First-principles data

Task: estimate the r²SCAN+rVV10 result for RbTaBr6 (space group F-43m).
Answer: me* (DOS) 5.6 m_0, 300 K effective density of conduction-band states NC 3.4e+20 cm⁻³, E_CB2 − E_CB1 0.00 eV, hole effective mass mp* 1.6 m_0, m*_DOS,h 6.7 m_0 and Nv at room temperature 4.4e+20 cm⁻³

Task: estimate the r²SCAN+rVV10 result for Cs5PtAs2 (space group P63/mmc).
Answer: formation energy -0.51 eV/atom